First-principles data

W4Mo3 (space group Fmmm) (-0.5% (001) biaxial strain) was studied in PBEsol, where its unit-cell edge length a equals 3.129 Å, its lattice parameter b equals 4.436 Å, its unit cell dimension c equals 31.21 Å, its mass density equals 15.68 g/cm³, its average distance from each atom to its closest neighbor equals 2.715 Å and its distance from molybdenum to the closest atom in its first coordination shell equals 2.715 Å.
Nb6SiC2N3 (space group Amm2) (-0.8% uniaxial strain along [001]) was studied in r2SCAN, where its unit-cell edge length a equals 5.988 Å, its lattice parameter b equals 2.993 Å, its unit cell dimension c equals 16.16 Å, its mass density equals 7.472 g/cm³, its average distance from each atom to its closest neighbor equals 2.260 Å and its distance from carbon to the closest atom in its first coordination shell equals 2.214 Å.
Nb3ZrO8 (space group Cmmm) was studied in r2SCAN, where its unit-cell edge length a equals 7.082 Å, its lattice parameter b equals 9.993 Å, its unit cell dimension c equals 3.540 Å, its mass density equals 6.602 g/cm³, its average distance from each atom to its closest neighbor equals 2.154 Å and its distance from zirconium to the closest atom in its first coordination shell equals 2.184 Å.
Within PBE, TaSiC2 (space group P3m1) is found to have a unit-cell edge length a of 3.221 Å, a unit cell dimension c of 11.02 Å, a mass density of 7.817 g/cm³, an average distance from each atom to its closest neighbor of 1.976 Å, a distance from tantalum to the closest atom in its first coordination shell of 2.032 Å and a longest Ta–neighbour distance in the first coordination sphere of 2.181 Å.
Within PBEsol, Cd5Al3 (space group Amm2) is found to have a unit-cell edge length a of 5.186 Å, a lattice parameter b of 5.678 Å, a unit cell dimension c of 10.84 Å, a mass density of 6.688 g/cm³, an average distance from each atom to its closest neighbor of 2.813 Å and a distance from cadmium to the closest atom in its first coordination shell of 2.839 Å.
ordered Ge0.5Si4.5C (space group Pm) was studied in PBEsol, where its unit-cell edge length a equals 6.269 Å, its lattice parameter b equals 3.553 Å, its unit cell dimension c equals 8.771 Å, its mass density equals 2.970 g/cm³, its average distance from each atom to its closest neighbor equals 2.087 Å and its β (conventional cell) equals 90.15 deg.
In experiments on IrAl (B2, Pm-3m) at ambient pressure, a = 2.988 Å (Ir-rich, nominal 49 at.% Al, ingot alloy, XRD). In experiments on IrAl (Pm-3m) at ambient pressure, the density is 13.709 g/cm³ (X-ray). Within r2SCAN, B2 IrAl (external pressure of 1.5 GPa) is found to have a unit-cell edge length a of 2.988 Å, a mass density of 13.64 g/cm³, an average distance from each atom to its closest neighbor of 2.588 Å, a distance from aluminum to the closest atom in its first coordination shell of 2.588 Å, a longest Al–neighbour distance in the first coordination sphere of 2.588 Å and a ΔV/V0 of -0.576 %.
Within PBEsol, L11 NiCu is found to have a unit-cell edge length a of 2.472 Å, a unit cell dimension c of 12.21 Å, a mass density of 9.425 g/cm³, an average distance from each atom to its closest neighbor of 2.472 Å and a smallest separation between any nickel atom and another atom of 2.472 Å.
In experiments on unstrained SrSnO3 (orthorhombic, Pnma), the density is 6.56 g/cm³ (powder, X-ray density). Within PBEsol, SrSnO3 (space group R-3) (uniaxial strain ε = -1% along [0001]) is found to have a unit-cell edge length a of 5.626 Å, a unit cell dimension c of 15.93 Å, a mass density of 5.804 g/cm³, an average distance from each atom to its closest neighbor of 2.141 Å, a distance from tin to the closest atom in its first coordination shell of 2.074 Å and a longest Sn–neighbour distance in the first coordination sphere of 2.129 Å.
Experimentally, unstrained SiO2 (cristobalite, P41212) has a density of 2.26 g/cm³ (X-ray density, phase in fly ash sintered at 1200 C, X-ray diffraction). Experimentally, unstrained SiO2 (α-cristobalite, P41212) has a = 4.96, c = 6.94 Å. Within LDA, α-cristobalite SiO2 (+3% (110) biaxial strain) is found to have a unit-cell edge length a of 5.022 Å, a unit cell dimension c of 7.048 Å, a mass density of 2.245 g/cm³, an average distance from each atom to its closest neighbor of 1.609 Å, a distance from oxygen to the closest atom in its first coordination shell of 1.609 Å and a longest O–neighbour distance in the first coordination sphere of 1.609 Å.
Within PBEsol, InAlO3 (space group R3) is found to have a unit-cell edge length a of 5.254 Å, a unit cell dimension c of 13.63 Å, a mass density of 5.803 g/cm³ and an average distance from each atom to its closest neighbor of 1.956 Å.
Co3Cu2 (space group P3m1) (-2% biaxial strain in the (0001) plane) was studied in PBE, where its unit-cell edge length a equals 2.455 Å, its unit cell dimension c equals 21.06 Å, its mass density equals 9.180 g/cm³, its average distance from each atom to its closest neighbor equals 2.448 Å, its distance from copper to the closest atom in its first coordination shell equals 2.455 Å and its longest Cu–neighbour distance in the first coordination sphere equals 2.591 Å.